Simulation summary

Within rev-vdW-DF2, the reaction O2* → 2 O* on Ru(0001) precovered with 5.9 CO per nm² (1.02 nm² cell) (remark: this method missed its lab check on clean surfaces' barriers; any barrier to entering the layer is left out; no saddle, as the path falls straight to the products) is found to have an energy of the proposed path's top relative to the gas-phase reactant of -2.18 eV.